Calculated properties

DFT (PBEsol) run on Cs2NaIrCl6 (Fm-3m), +1.6% uniaxial strain along [110] finished: energy relative to the unstrained cell = 0.631 meV/atom, uniaxial stress, positive in tension = 0.469 GPa
r2SCAN meta-GGA run on MnP-type NiSi (Pnma), +2% biaxial strain in the (100) plane (remark: doubtful) finished: energy relative to the unstrained cell = 8.658 meV/atom
CHGNet 0.3.0 (machine-learned potential) run on FeCeGe3 (No. 107), [001] axis strained uniaxially by +2% finished: energy relative to the unstrained cell = 1.112 meV/atom, uniaxial stress, positive in tension = 0.980 GPa
PET-MAD-S 1.6 (machine-learned potential) run on ZnCdMgO3 (No. 156), (0001) plane strained biaxially by -1% finished: energy relative to the unstrained cell = 1.604 meV/atom, mean in-plane stress, positive in tension = -1.996 GPa